Q: What does r²SCAN give for Mg on C's site in C in Fd-3m (remark: this charge state isn't settled)?
A: The nearest-neighbor Mg-C distance (charge state +1) is 1.85 angstrom and the off-center displacement of Mg (charge state +1) is 0.02 angstrom.

Q: What does r²SCAN give for a Mg-on-C substitution in 4H-SiC (lattice site of multiplicity 2 and Wyckoff letter a, bonded to 4 Si, bond lengths averaging 1.89 Å)?
A: The nearest-neighbor Mg-C distance (charge state +4) is 2.12 angstrom, the off-center displacement of Mg (charge state +4) is 1.04 angstrom, the nearest-neighbor Mg-C distance (charge state +3) is 2.15 angstrom, the off-center displacement of Mg (charge state +3) is 0.99 angstrom, the nearest-neighbor Mg-Si distance (charge state +2) is 2.28 angstrom and the off-center displacement of Mg (charge state +2) is 0.75 angstrom.